Calculated properties

| Formula | Symmetry | Case | Theory | Transition level above valence band (+2/+1) [eV] | Transition level below conduction band (+2/+1) [eV] | Transition level above valence band (+1/0) [eV] | Transition level below conduction band (+1/0) [eV] |
|---|---|---|---|---|---|---|---|
| Zn2SnSiP4 | I-4, No. 82 | Va_Si | HSE06 | 0.12 | 1.83 | 0.39 | 1.56 |